## hydroxylated α-Al2O3(0001) (15.3 bridging OH nm⁻²), reaction O-Zr(NEtMe)3* + H2O → O-Zr(NEtMe)2(OH)* + HNEtMe (co-reactant's ligand exchange; following O-H* + Zr(NEtMe)4 → O-Zr(NEtMe)3* + HNEtMe; the grafted Zr is bonded to one O and two OH of the surface), in-plane supercell area of 1.37 nm²
r2SCAN+rVV10 results
equilibrium length of the product's newly created Zr-O bond: 2.01 Å